{"formula": "Cu", "sg": "Fm-3m", "case": "uniaxial deformation normal to the (110) planes, Poisson effect suppressed", "xc": "r2SCAN", "remark": "past the first instability in r2SCAN", "volumetric strain at a tensile strain of 33% [%]": 33.0, "volumetric strain at a tensile strain of 36% [%]": 36.0, "volumetric strain at a tensile strain of 39% [%]": 39.0, "volumetric strain at a tensile strain of 42% [%]": 42.0, "volumetric strain at a tensile strain of 45% [%]": 45.0, "volumetric strain at a tensile strain of 48% [%]": 48.0}